Simulation summary

| Crystal | Symmetry | Method | Relative increase in electrical resistivity with temperature at 300 K [% per K] | Electrical resistivity at 77 K [uOhm cm] | Electrical resistivity ρ at 300 K of a 8 nm wire oriented along the most favourable of the three axes [uOhm cm] | Current-weighted carrier mean free path ℓ (300 K) [nm] | Drude relaxation time at 300 K [fs] | Electronic thermal conductivity from the Wiedemann–Franz law at 300 K [W m-1 K-1] |
|---|---|---|---|---|---|---|---|---|
| tetragonal SrAg2Si2 | I4/mmm | r²SCAN | 0.38 | 1.4 | 22 | 15 | 17 | 72 |
| tetragonal HoAu2 | I4/mmm | r²SCAN | 0.34 | 2.1 | 22 | 17 | 19 | 74 |
| PtCu3 | Pm-3m | r²SCAN | 0.36 | 0.51 | 13 | 31 | 33 | 230 |
| TiCoGa5 | P4/mmm | r²SCAN | 0.36 | 2.9 | 28 | 7.9 | 11 | 38 |